Calculated properties

formula & method & remark & log10 of an upper bound on the high-pressure rate constant in s⁻¹ (200 °C) & log10 of an upper bound on the high-pressure rate constant in s⁻¹ (300 °C) & log10 of an upper bound on the high-pressure rate constant in s⁻¹ (400 °C) \\
\hline
gas-phase reaction SnPh4 → SnPh3 + Ph & a collision-limit estimate on r2SCAN-D4//PBE0-D3(BJ) & not checked against measurements & -12.8 & -7.1 & -3.0 \\
gas-phase reaction [InCl2I]2 → 2 InCl2I & a collision-limit estimate on PBE0-D3(BJ) & not checked against measurements & 5.9 & 8.2 & 9.9 \\